With HSE06, we obtain for Sr4Ir2CdIn3 (Cm) an average volume per atom of 29.1 Å³ per atom. With PBEsol, we obtain for KBr2 (C2/m) an average volume per atom of 40.3 Å³ per atom.